Calculated properties

wz-AlN:Zn,Zr with 16.7% Zn and 16.7% Zr as percentages of all cation sites ((0001) film at +3% biaxial strain, one quasi-random Al32Zn8Zr8N48 cell) was studied in r2SCAN+rVV10, where its average Z*_Born(Al) for directions perpendicular to c equals 2.65 e, its mean Born dynamical charge of Al along [0001] or [001] (c axis) equals 2.83 e, its average Z*_Born(Zn) for directions perpendicular to c equals 1.90 e, its mean Born dynamical charge of Zn along [0001] or [001] (c axis) equals 2.02 e, its average Z*_Born(Zr) for directions perpendicular to c equals 3.88 e and its mean Born dynamical charge of Zr along [0001] or [001] (c axis) equals 4.51 e.

Within harmonic transition-state theory on rev-vdW-DF2, the reaction Rh(acac)(CO)2* → Rh(CH3C(O)CHC(CH2)O)(CO)2* + H* on Rh(111) precovered with 10.2 Si per nm² (1.57 nm² cell, acac: acetylacetonate) (remark: this method missed its lab check on clean surfaces' barriers; may be too fast, as any rise to the separated fragments isn't counted) is found to have a log10 kf(200 °C) in s⁻¹ of 2.7, a log10 kf(300 °C) in s⁻¹ of 4.4, a log10 kf(400 °C) in s⁻¹ of 5.6 and a log10 of the reaction probability per gas-surface collision at 300 °C of 0.0.

Within transition-state theory on HSE06-D3(BJ)//r2SCAN+rVV10, the reaction O-[C2H5]* + MoCl5 → O-MoCl4* + [C2H5]Cl at a full inhibitor layer of iodoethane (bound by EtI + H* → C2H5* + HI; 4.5 per nm²) on amorphous Al2O3 film surface with an areal OH density of 7.2/nm² (1.11 nm² cell, gas at 10 Pa) (remark: not checked against measurements; from a constrained structure, not a true saddle; one patch of a glass that a learned potential made; the slab has a lower form; with estimated vibrations) is found to have a lg(r_net / s⁻¹) per site, competing pathways excluded, T = 250 °C of -20.6, a lg(r_net / s⁻¹) per site, competing pathways excluded, T = 400 °C of -16.5 and a lg(r_net / s⁻¹) per site, competing pathways excluded, T = 550 °C of -13.9.

Within DFT-r2SCAN, a Zn atom (bonded to 4 O; 2.42 Å from the defect) (the higher in shift of 2 such) at an O vacancy holding two H (charge +2; as one H on metal and a hydroxyl; the missing O was bonded to 2 Ga and 1 Zn; nearest metals Ga at 1.8 Å, Zn at 1.9 Å, Ga at 2.4 Å, In at 2.8 Å and Zn at 3.6 Å) in a-InGaZnO4 cooled at a rate of 270 × 10¹² K/s (remark: not checked against measurements; a learned potential made the glass; includes a lasting rearrangement of the glass; without the cell's charged background, about 0.2 eV higher per unit of positive charge; with the core hole its sign may differ) is found to have an initial-state contribution to the Zn 1s binding energy shift from the average over Zn atoms in the defect-free film of 0.85 eV and a ΔEB(Zn 1s, initial state) with respect to the same site in the defect-free cell of 0.62 eV.

Within HSE06 ΔSCF on r2SCAN+rVV10 geometries, a C atom (bonded to 2 H, N and C; one of 4 alike) of intact adsorbed Hf(NEtMe)4 on (-111)-oriented monoclinic HfO2 after surface hydroxylation (2.3 × 10¹⁴ terminal and 2.3 × 10¹⁴ bridging OH groups/cm²) (coverage 0.76 per nm²) (remark: not checked against measurements) is found to have a C 1s XPS peak shift in binding energy, referenced to C with bonds to 2 H, N and C in Hf(NEtMe)4 vapour of -0.61 eV.

wurtzite GaN doped with 33.3% In on the cation sites ((0001) film at +2% biaxial strain, one quasi-random Ga32In16N48 cell, lowest unconstrained path found for polarization reversal in 48 formula units) was studied in DFT-r2SCAN (remark: not checked against measurements), where its polarisation switching barrier equals 94.5 meV per formula unit.

Within DFT-HSE06, interstitial H in the near-interface region of the Al2O3/GaN(0001) system (4.6 Å into the amorphous Al2O3 from interface 2, the N face, (000-1), of GaN against Al2O3, bonded to 1 O at charge +1, bonded to 1 Al at charge -1) (remark: one site in one model; this method missed its lab check) is found to have a one third of the trace of the 1H hyperfine tensor A, atom with the most spin, charge state 0 of 1248.8 MHz.

the gas-phase reaction Pd(PMe3)3 → Pd(PMe3)2 + PMe3 was studied in a collision-limit estimate on ωB97M-V//PBE0-D3(BJ) (remark: not checked against measurements), where its log10 k∞ (s⁻¹), upper bound, 200 °C equals 9.0, its log10 k∞ (s⁻¹), upper bound, 300 °C equals 10.5 and its log10 k∞ (s⁻¹), upper bound, 400 °C equals 11.6.